crystal	space group	system	method	remark	result
cubic Nb	Im-3m, No. 229	Rh solute substituting for Nb at the edge dislocation with Burgers vector 1/2⟨111⟩, b = 1/2⟨111⟩, line direction ⟨112⟩, slip plane (110), defect spacing of 8.0 Å along the line	GGA-PBEsol	-	nearest-neighbor distance of Rh in the bulk 2.80 angstrom; Löwdin atomic charge on Rh (bulk) 0.20 e
alpha-Si3N4	-	substitutional Gd impurity at the Si site (GdSi), Wyckoff position 6c, coordinated by 4 N at an average distance of 1.74 Å	DD-RSH-CAM	an unsure finite-size correction; the carriers may be the host's own; a charge may not be stable; this method missed its lab check; 4f levels left out	transition level ε(3-/5-) measured from the VBM 6.86 eV; transition level ε(3-/5-) measured down from the CBM 0.40 eV
bare Re(0001) surface	-	ordered monolayer of the carboxylic acid C9H18O2 (R-COOH → RCOO* + ½ H2, R = octyl), grafting density 3.81 molecules/nm², 1 per simulation cell	BEEF-vdW on rev-vdW-DF2 geometries	not checked against measurements	energy of reaction per attached molecule starting from the unfunctionalised substrate and the gas (negative if downhill) -1.63 eV; bare-substrate work function 5.24 eV
surface step CpRh(cod)* → CpRh(cyclo[CCH2CH2CHCHCH2CH2CH])* + H* on the Rh(100) surface	-	cod: 1,5-cyclooctadiene	harmonic transition-state theory on RPBE//rev-vdW-DF2	an adsorbate's ring lies on the surface, and has nearly left its metal; only an estimate, as no saddle converged	common logarithm of the rate constant of the back reaction in s⁻¹ per site, at 300 °C and unit coverages -2.0
amorphous indium gallium zinc oxide with an atomic ratio of In:Ga:Zn = 1:3:6	-	O atom (neighbours Zn at 1.96 Å (which has 4 O), Zn at 1.97 Å (4 O), Ga at 2.01 Å (5 O), In at 2.13 Å (5 O)), non-defective cell, melt-quench realization 5, spectrum broadened by 1 eV, photon energies calibrated using the experimental ZnO peak	LAK with a full core hole on r2SCAN geometries	not checked against measurements; a learned potential made the glass	absolute height of the 1st of 5 peaks in the oxygen K-edge absorption spectrum 1.06 Mb; maximum cross-section σ_max of O K-edge absorption peak 2 of 5 0.66 Mb; σ_peak (O K-edge XAS, peak 3 of 5) 0.68 Mb; O K-edge absorption cross section at the 4th of 5 peaks 0.60 Mb; O K-edge absorption cross section at the 5th of 5 peaks 0.41 Mb
zinc-blende GaAs	F-43m	Si on As's site next to Sn on Ga's site, in its lowest form at each charge	HSE	-	defect relaxation volume for q = 0 9.3 Å³; slope of the defect formation energy versus biaxial strain in the (001) plane (tensile positive) for charge state 0 -48 meV/%; strain derivative of the defect formation energy for uniaxial stress along [110] (tensile strain positive), charge state 0, minimum over defect orientations -24 meV/%; strain sensitivity of the defect formation energy under [110] uniaxial tensile stress, signed maximum over orientations (q = 0) -23 meV/%
gaseous NbPhCl4⁻	-	doublet, anion of: tetrachloro(phenyl)niobium	ωB97X-D3(BJ)	-	ZPVE 2.593 eV
Si-Si scission by HF2⁻(aq) (Si model cluster: Si(SiH3)(OH)2-SiH3)	-	4 additional explicit water molecules, 1 M etchant, associative mechanism	PBE0-D3(BJ)/SMD//B3LYP-D4	this method missed its lab check; in ωB97M-V/SMD it lies below a neighboring minimum, so is no barrier from that side	ΔG(TS4) vs. separated reactants (3 H transfers, 25 °C) 26.4 kJ mol⁻¹
V_Si near the interface of HfO2/SiO2 on Si(110)	-	6.5 Å deep on the Si side of interface 1, upper Si(110)/SiO2, 4-fold Si-bonded site, Fermi level at the valence-band maximum of Si, relative to Si	HSE	one site in one model; a nearby site is lower; a lower state of another sort isn't counted; a broken-symmetry spin state; not checked against measurements	ΔEf, charge state 0 3.62 eV
vitreous LaAlO3	-	one Kr atom, lowest-energy interstitial site of one cell, centre 2.52 Å from the nearest pristine host atom, shortest contact with the host Kr···O 2.76 Å	PBE0-D3(BJ) on r2SCAN+rVV10 geometries	not checked against measurements; a learned potential made the glass	solution energy (relative to the free gas, negative if bound) 1.17 eV
third transition state in the aqueous cleavage of the Si-O bond of Si(OSi(OH)3)2F-OSi(OH)3 (a cluster model of SiO2) by OH⁻	-	3 further explicit waters, etchant at 1 mol/L, associative path; at this point: Si-O breaks	B3LYP-D4/C-PCM	-	Si–O distance to the leaving group 2.268 angstrom; imaginary frequency (absolute value) 170 cm-1
zinc-blende GaP	F-43m	Co migration by the interstitial mechanism, path: the lowest for long-range travel, charge +1	r²SCAN	a rival form or path lies close; not checked against measurements	migration energy Em at ΔV/V0 = -1.5% (hydrostatic) 0.631 eV; migration energy Em at ΔV/V0 = +1.5% (hydrostatic) 0.549 eV; Em at -2% biaxial (001) in-plane strain, most favourable orientation 0.647 eV; Em at +2% biaxial (001) in-plane strain, most favourable orientation 0.517 eV; diffusion barrier for the most favourable orientation under uniaxial [110] loading, strain -1% 0.598 eV; diffusion barrier for the most favourable orientation under uniaxial [110] loading, strain +1% 0.565 eV
In2O3(111) (bixbyite, hydroxylated, 3.4 bridging OH/nm²)	-	band of the antisymmetric Hf-Cl stretch of Cl bonded to Hf (mixed with the antisymmetric In-O stretch of O bonded to Hf and three In; the higher in wavenumber of 2 such; one mode per cell) at the reacting site after the step O-H* + HfCl4 → O-HfCl3* + HCl, 1.8 nm² per periodic cell	r2SCAN+rVV10	not checked against measurements; the product may have lower forms; less sure, as it couples to atoms that were held	IIR per cell (E ⊥ surface) 0.0 km/mol
near-interface trivalent germanium (two Ge back bonds, one O back bond), HfO2 on Ge(001)	-	0.4 Å into the Ge from interface 2, the lower (001) face of Ge against HfO2, total charge 0, reaction: among the atoms of Ge-H + HF, a step that breaks Ge-H, O-Hf, Hf-O, O-H and Hf-F and forms Ge-F, Hf-O and H-H	r2SCAN+rVV10	one path at one site in one model; a more direct path may be much lower; an end point may not be fully relaxed; may include a change elsewhere in the stack; more than one step, with one saddle converged; not checked against measurements	energy at the top of the reaction barrier, taking the isolated uncharged passivated site plus HF in vacuum as zero -0.01 eV
polar orthorhombic (space group No. 29) ZrO2 with Ca on 3.12% of cation sites, compensating V_O on 1.56% and uncompensated V_O on 3.12% of O sites	-	unstressed, a single quasi-random Zr31CaO61 supercell, uniform P reversal in which polar and spacer layers trade places	r2SCAN+rVV10	an electronic state is unsure	anion switching displacement relative to the cations (mean) 0.543 angstrom; path-averaged Z* per anion -2.06 e
Ga-Zn-O in the amorphous phase (Ga:Zn at. ratio 1:1)	-	Ga atom (neighbours O at 1.80, 1.83 and 1.89 Å; H at 1.65 Å; nearest metal Zn at 3.11 Å; 1.65 Å from the defect) at an O vacancy holding one H (charge -1; as H on metal; the missing O was bonded to 2 Ga and 2 Zn; nearest metals Ga at 1.7 Å, Zn at 2.1 Å, Ga at 2.3 Å, Zn at 2.4 Å and Zn at 2.8 Å)	r²SCAN	not checked against measurements; a learned potential made the glass; it may ionize in a larger cell; metals trap two of the electrons; without the cell's charged background, about 0.2 eV higher per unit of positive charge; with the core hole its sign may differ	initial-state chemical shift of the Ga 1s binding energy from its mean in the defect-free film 0.02 eV; Ga 1s BE shift (initial state only, same atom, defective minus pristine) 0.21 eV